Simulation summary

Task: estimate the r²SCAN result for In2Ga3O6N (#160).
Answer: bulk modulus 195 GPa

Task: estimate the r²SCAN result for Cs2SrSiS4 (#121).
Answer: density 3.37 g/cm³, energy above competing phases 128 meV/atom and cohesive energy 3.95 eV/atom

Task: estimate the r²SCAN, for the best-conducting or the mean polarisation result for DyCu2P2 (#164) (remark: above a zero of ε1 at 1.53 eV that is too damped to count).
Answer: energy of the lowest plasmon for the best-conducting or the mean polarisation 17.58 eV

Q: What does r²SCAN with independent particles and HSE06's gap, at 589 nm give for SrHgB2O5 (#2) (gap: HSE06, wavelength: 589, thickness: 500)?
A: The refractive index at 589 nm, if that lies below the direct gap is 1.77 and the birefringence at 589 nm, if that lies below the direct gap is 0.207.

Task: estimate the a learned potential, quasi-harmonic to first order, on a structure that the potential relaxed and DFT didn't result for MgB2S4 (#74).
Answer: thermal expansion along c at 300 K by a learned potential 3.6 10⁻⁶/K

Q: What does r²SCANh give for Sn4GePI (#43)?
A: The energy of formation is -0.03 eV per atom.

Q: What does r²SCAN+U with independent particles and r²SCAN+U's gap give for MnSnO3 (#62)?
A: The spread of the onset of absorption between polarisations is 0.55 eV, the electronic permittivity by independent particles is 4.35, the absorption coefficient at 589 nm is 0.33 per μm and the limiting solar efficiency of a film 50 nm thick is 2.2 %.

Task: estimate the r²SCAN result for SrMgZn2O4 (Pmn21).
Answer: net moment 0.00 μB per atom